Calculated properties

Ca4 Cd1 Li2 Zn1 [#166] was studied in PBE+D3, where its ΔH_f equals -0.19 eV/atom.
Fe3 Rh1 [#225] was studied in GGA-PBEsol, where its ΔH_f equals 0.03 eV/atom.
O9 Ru1 Sr3 Ti2 [#123] was studied in MACE-MPA-0 (machine-learned potential), where its ΔH_f equals -2.83 eV/atom.
Within PBE+U, Hg4InFeO7 [P63/mmc] is found to have a ΔH_f of -0.96 eV/atom.
Within r2SCAN meta-GGA, As2 Bi1 Cd3 P1 [#187] is found to have a ΔH_f of 0.05 eV/atom.
As4 Sn3 [#176] was studied in GGA-PBE, where its ΔH_f equals 0.15 eV/atom.
Within r2SCAN+rVV10, niobium gallium carbide MAX phase [#194] (remark: doubtful: it includes the strain energy of another functional's geometry) is found to have a ΔH_f of -0.64 eV/atom.
Within PET-OMat-S (machine-learned potential), B1 Si1 Sn1 Zr6 [#174] is found to have a ΔH_f of -0.54 eV/atom.